First-principles data

Pb2SnSeTe2 (space group C2) / r2SCAN+rVV10 / volume 32 Å³ per atom
MoB3 (space group R-3m) / HSE06 hybrid DFT / volume 9 Å³ per atom
F7 K3 Mg2 (space group I4/mmm) / MS0 / calculated band gap 7.6 eV
Al2 In1 N4 Sc1 (space group R3m), +1.5% biaxial strain in the (0001) plane, other dimensions held / HSE06 hybrid DFT / calculated smallest direct gap 3.678 eV